{"formula": "the reaction CH3C(CH)C(CH2)CH2* + O* → CH3C(C)C(CH2)CH2* + OH* on Ru(10-15)", "xc": "r2SCAN+rVV10//rev-vdW-DF2", "remark": "the same calculation in rev-vdW-DF2 missed its lab check", "activation barrier with respect to the separately adsorbed reactants [eV]": 1.09}
{"formula": "Langmuir–Hinshelwood step cyclo[CH(O)CH2CH2CHCHCH2CH2CH](a) + O(a) → cyclo[CCH2CH2CH(O)CHCH2CH2CH](a) + OH(a) over Rh(211)", "xc": "r2SCAN+rVV10//rev-vdW-DF2", "remark": "the same calculation in rev-vdW-DF2 missed its lab check; the slab's lower magnetic state isn't used", "activation barrier with respect to the separately adsorbed reactants [eV]": 1.38}
{"formula": "elementary step CH2* + O* → CH* + OH* on Mo(110)", "xc": "optB88-vdW//rev-vdW-DF2", "remark": "the same calculation in rev-vdW-DF2 missed its lab check", "activation barrier with respect to the separately adsorbed reactants [eV]": 1.17}
{"formula": "Langmuir–Hinshelwood step cyclo[CH(O)CHCH2CHCHCH](a) + O(a) → cyclo[CH(O)CHCHCHCHCH](a) + OH(a) over Ir(111)", "xc": "rev-vdW-DF2", "remark": "this method missed its lab check", "activation barrier with respect to the separately adsorbed reactants [eV]": 1.57}
{"formula": "elementary step CHCHCHCHCHCHCCH* + O* → CHCHCHCHCHCHCC* + OH* on Cu(111)", "xc": "RPBE//rev-vdW-DF2", "remark": "close to its periodic image, so may depend on the cell's size", "activation barrier with respect to the separately adsorbed reactants [eV]": 0.73}
{"formula": "Al(C2H5)3Cl(ads) + TiCl3(ads) → Al(C2H5)2Cl(ads) + Ti(C2H5)Cl3(ads) on Al-terminated γ-TiAl(110)", "xc": "r2SCAN+rVV10//rev-vdW-DF2", "remark": "the same calculation in rev-vdW-DF2 missed its lab check; the energy of spin polarization is rev-vdW-DF2's; the barrier may be too low, as DFT didn't follow the whole path; the slab's lower magnetic state isn't used", "activation barrier with respect to the separately adsorbed reactants [eV]": 0.35}
{"formula": "elementary step *SiN(CH3)2 + *H → *HN(CH3)2 + *Si on the Si-terminated (011) surface of IrSi (b < a < c setting)", "xc": "r2SCAN+rVV10//rev-vdW-DF2", "remark": "the same calculation in rev-vdW-DF2 missed its lab check", "activation barrier with respect to the separately adsorbed reactants [eV]": 1.11}
{"formula": "the reaction SiBr* + H* → HBr* + Si* on Si-terminated C54-TiSi2(111)", "xc": "rev-vdW-DF2", "remark": "this method missed its lab check; only an estimate, as no saddle converged", "activation barrier with respect to the separately adsorbed reactants [eV]": 1.52}